First-principles data

Compound, Case, Method, Remark, log10 of the relative uptake rate on Mo(110) versus SiO₂ at 250 °C, log10 of the relative uptake rate on Mo(110) versus SiO₂ at 400 °C, log10 of the relative uptake rate on Mo(110) versus SiO₂ at 550 °C
bare Mo(110) vs. a-SiO₂ (4.1 OH/nm²), "initial uptake of WCl5 with no inhibitor, precursor at 10 Pa", transition-state theory on r2SCAN+rVV10 (no better than guessing on published processes), "this method missed its lab check on sticking probabilities; first steps on ideal surfaces, not a film's selectivity; one patch of a glass that a learned potential made; the slab has a lower form; this approach missed its lab check on selectivity; uptake on Mo(110) may be too high", 0.1, 0.7, 1.2